First-principles data

* 1T-platinum(IV) selenide (#164): isotropic Eliashberg theory in PBEsol superconducting temperature by isotropic Eliashberg theory 0.0 K
* RbIrAs (P4/nmm): isotropic Eliashberg theory in PBEsol superconducting temperature by isotropic Eliashberg theory 0.0 K
* A15 Ti3Hg (#223): isotropic Eliashberg theory in PBEsol superconducting temperature by isotropic Eliashberg theory 0.0 K
* C4 Sc2 Ta1 W1 (#166): isotropic Eliashberg theory in PBEsol superconducting temperature by isotropic Eliashberg theory 8.5 K
* Be4Al3B4 (I4/mmm): isotropic Eliashberg theory in PBEsol superconducting temperature by isotropic Eliashberg theory 1.2 K
* gallium monobromide (GaBr) (#164): isotropic Eliashberg theory in PBEsol superconducting temperature by isotropic Eliashberg theory 1.5 K
* Rh1 Ti2 (#139): isotropic Eliashberg theory in PBEsol superconducting temperature by isotropic Eliashberg theory 0.0 K
* Cu1 Ge1 Mg1 (#129): isotropic Eliashberg theory in r²SCAN superconducting temperature by isotropic Eliashberg theory 0.0 K
* Hf3 In2 Ru1 Zr3 (#189): isotropic Eliashberg theory in r²SCAN superconducting temperature by isotropic Eliashberg theory 5.4 K
* Ac2NiPd (Amm2): isotropic Eliashberg theory in PBEsol superconducting temperature by isotropic Eliashberg theory 0.2 K
* C1 N1 Ti2 (#166): isotropic Eliashberg theory in PBEsol superconducting temperature by isotropic Eliashberg theory 1.3 K
* LiMg6Ga (Amm2): isotropic Eliashberg theory in PBEsol superconducting temperature by isotropic Eliashberg theory 0.0 K
* Nb1 Ta1 (#67): isotropic Eliashberg theory in PBEsol superconducting temperature by isotropic Eliashberg theory 11.1 K
* N2 Pt1 Ti3 (#194): isotropic Eliashberg theory in PBEsol superconducting temperature by isotropic Eliashberg theory 0.7 K
* TiBe (Pm-3m): isotropic Eliashberg theory in PBEsol superconducting temperature by isotropic Eliashberg theory 0.0 K
* Ge1 Nb12 Sb2 Sn1 (#202): isotropic Eliashberg theory in r²SCAN superconducting temperature by isotropic Eliashberg theory 19.6 K